Ga₂B₃N₃P₂ (Cm) by PBE -> lattice constant a 9.888 Å, lattice constant b 3.116 Å, lattice constant c 7.596 Å, density 4.372 g/cm³, mean distance to the nearest neighbour 1.730 Å, β of the conventional cell 116.5 °